MnSO4 in Pmn21; r2SCAN with spin–orbit coupling; magnetic anisotropy constant: 0.034 MJ/m³; magnetic anisotropy energy: 0.015 meV per magnetic atom
AlVWO6 in P-31c; r2SCAN with spin–orbit coupling; magnetic anisotropy constant: 0.017 MJ/m³; magnetic anisotropy energy: 0.0099 meV per magnetic atom
Na2Fe(SO4)F3 in P21/m; r2SCAN with spin–orbit coupling; magnetic anisotropy constant: 0.031 MJ/m³; magnetic anisotropy energy: 0.026 meV per magnetic atom
CrCo4Ni in P4/mmm; r2SCAN with spin–orbit coupling; magnetic anisotropy constant: 0.15 MJ/m³; magnetic anisotropy energy: 0.012 meV per magnetic atom; magnetic anisotropy field: 0.29 T; magnetic hardness parameter: 0.33; bound on the energy product: 241 kJ/m³
Ti4MoCo5 in P4/mmm; r2SCAN with spin–orbit coupling; magnetic anisotropy constant: 0.13 MJ/m³; magnetic anisotropy energy: 0.022 meV per magnetic atom; magnetic anisotropy field: 0.61 T; magnetic hardness parameter: 0.75; bound on the energy product: 58 kJ/m³
monoclinic CrCl3; r2SCAN with spin–orbit coupling; magnetic anisotropy constant: 0.00 MJ/m³; magnetic anisotropy energy: 0.00 meV per magnetic atom
Ni2PtIn in P4/mmm; r2SCAN with spin–orbit coupling; magnetic anisotropy constant: 0.87 MJ/m³; magnetic anisotropy energy: 0.15 meV per magnetic atom; magnetic anisotropy field: 11 T; magnetic hardness parameter: 5.18; bound on the energy product: 8 kJ/m³
TaCo2Ni in I-4m2; r2SCAN with spin–orbit coupling; magnetic anisotropy constant: 0.099 MJ/m³; magnetic anisotropy energy: 0.015 meV per magnetic atom; magnetic anisotropy field: 0.49 T; magnetic hardness parameter: 0.69; bound on the energy product: 51 kJ/m³
Y2MnIr3 in R-3m; r2SCAN with spin–orbit coupling; magnetic anisotropy constant: -0.059 MJ/m³; magnetic anisotropy energy: -0.039 meV per magnetic atom
FePd6Au in P4/mmm; r2SCAN with spin–orbit coupling; magnetic anisotropy constant: -0.37 MJ/m³; magnetic anisotropy energy: -0.27 meV per magnetic atom
BiCmV2O8 in I-4m2; r2SCAN with spin–orbit coupling; magnetic anisotropy constant: 1.53 MJ/m³; magnetic anisotropy energy: 1.6 meV per magnetic atom
VCrGe in Pnma; r2SCAN with spin–orbit coupling; magnetic anisotropy constant: 0.10 MJ/m³; magnetic anisotropy energy: 0.014 meV per magnetic atom; magnetic anisotropy field: 0.92 T; magnetic hardness parameter: 1.28; bound on the energy product: 16 kJ/m³
IrPd2Pt6 in C2/m; r2SCAN with spin–orbit coupling; magnetic anisotropy constant: 1.36 MJ/m³; magnetic anisotropy energy: 1.1 meV per magnetic atom; spin magnetisation: 0.11 T
Ni3Mn3S8 in R-3m; r2SCAN with spin–orbit coupling; magnetic anisotropy constant: 0.079 MJ/m³; magnetic anisotropy energy: 0.018 meV per magnetic atom; magnetic anisotropy field: 0.54 T; magnetic hardness parameter: 0.86; bound on the energy product: 27 kJ/m³
CoCu7 in Fm-3m; r2SCAN with spin–orbit coupling; magnetic anisotropy constant: 0.10 MJ/m³; magnetic anisotropy energy: 0.059 meV per magnetic atom
LaCoP in P63/mmc; r2SCAN with spin–orbit coupling; magnetic anisotropy constant: 0.33 MJ/m³; magnetic anisotropy energy: 0.12 meV per magnetic atom
Hf3CoN in Cmcm; r2SCAN with spin–orbit coupling; magnetic anisotropy constant: 0.32 MJ/m³; magnetic anisotropy energy: 0.16 meV per magnetic atom
Ti2MnGe2 in P4/mbm; r2SCAN with spin–orbit coupling; magnetic anisotropy constant: 0.30 MJ/m³; magnetic anisotropy energy: 0.15 meV per magnetic atom; magnetic anisotropy field: 2.3 T; magnetic hardness parameter: 1.90; bound on the energy product: 21 kJ/m³
MnNiP2 in Pmc21; r2SCAN with spin–orbit coupling; magnetic anisotropy constant: 0.16 MJ/m³; magnetic anisotropy energy: 0.048 meV per magnetic atom
Ta8Mn in I4/mmm; r2SCAN with spin–orbit coupling; magnetic anisotropy constant: -1.28 MJ/m³; magnetic anisotropy energy: -1.3 meV per magnetic atom
CrPd9Zn2 in P4/mmm; r2SCAN with spin–orbit coupling; magnetic anisotropy constant: -0.25 MJ/m³; magnetic anisotropy energy: -0.27 meV per magnetic atom
ScHfMn4 in F-43m; r2SCAN with spin–orbit coupling; magnetic anisotropy constant: 0.53 MJ/m³; magnetic anisotropy energy: 0.079 meV per magnetic atom
GdOI in P4/nmm; r2SCAN with spin–orbit coupling; magnetic anisotropy constant: -0.16 MJ/m³; magnetic anisotropy energy: -0.072 meV per magnetic atom
ZrMnIr2 in P4/mmm; r2SCAN with spin–orbit coupling; magnetic anisotropy constant: 2.76 MJ/m³; magnetic anisotropy energy: 1.1 meV per magnetic atom